Calculated properties

When CoAgAl2 (space group P4/mmm) is calculated with r2SCAN, the second-order elastic constant C11 is 235 GPa, the second-order elastic constant C12 is 81.4 GPa, the second-order elastic constant C13 is 110 GPa, the second-order elastic constant C33 is 153 GPa, the second-order elastic constant C44 is 83.5 GPa and the second-order elastic constant C66 is 94.3 GPa.
We ran r2SCAN on Y4CoGa (space group C2/c) and found that its 4d orbital population per Y atom (occupied states) is 2.0, its centre of gravity of the occupied Y 4d states with respect to the Fermi energy is -1.43 eV, its 3d orbital population per Co atom (occupied states) is 7.9, its centre of gravity of the occupied Co 3d states with respect to the Fermi energy is -1.94 eV, its 4s orbital population per Ga atom (occupied states) is 1.2 and its centre of gravity of the occupied Ga 4s states with respect to the Fermi energy is -6.17 eV.
We ran r2SCAN on SmNdNa2S4 (space group #10) and found that its formation energy per atom is -2.10 eV per atom.
When Ir3Fe (space group #47) is calculated with r2SCAN, the shear modulus is 156 GPa, the modulus of elasticity in tension is 399 GPa, the Poisson's ratio is 0.28, the ρ is 19.1 g cm⁻³, the modulus of hydrostatic compression is 306 GPa and the universal anisotropy index A^U is 0.56. As measured, Ir3Fe (chengdeite, Pm-3m) has a density of 19.3 g/cm³ (X-ray density).
We ran r2SCAN+U shifted to the HSE06 gap on CrTl3F6 (space group #14) and found that its refractive index in the long-wavelength limit is 1.81, its high-frequency dielectric constant is 3.28, its refractive index at 589 nm is 1.85, its long-wavelength Δn is 0.042, its optical birefringence at 589 nm is 0.049 and its V_d is 31.
We ran HSE06 on SnScCuS4 (space group #74) and found that its theoretical minimum direct band gap is 0.84 eV, its theoretical E_gap with SO coupling is 0.84 eV and its theoretical E_g^dir (with SOC) is 0.84 eV.
We ran HSE06 on Cu2TeS (space group P-4m2) and found that its theoretical bandgap energy is 0.00 eV.
When In3Au4La (space group #166) is calculated with r2SCAN, the 5s orbital population per In atom (occupied states) is 1.3, the centre of gravity of the occupied In 5s states with respect to the Fermi energy is -5.66 eV, the 5p orbital population per In atom (occupied states) is 2.2 and the centre of gravity of the occupied In 5p states with respect to the Fermi energy is -3.68 eV.